Simulation summary

[DFT (PBEsol)] Hg2Zn3Se5 in Cm, neutral Zn antisite on the Hg site, 30-atom cell, from the pure elements: ΔE_f = -0.88 eV
[r2SCAN meta-GGA] Rb3AlF6 in I4/m, neutral Rb vacancy (8-fold site), 30-atom cell, from the pure elements (remark: doubtful: it includes the strain energy of another functional's geometry): ΔE_f = 6.91 eV
[r2SCAN meta-GGA] Pb6Se5Te in Pmmm, neutral Pb vacancy (site 4 of 4), 24-atom cell, from the pure elements: ΔE_f = 2.52 eV
[vdW-DF] Au2CuSn3 in P312, neutral Sn interstitial, 36-atom cell, from the pure elements (remark: doubtful: it includes the strain energy of another functional's geometry): ΔE_f = 2.27 eV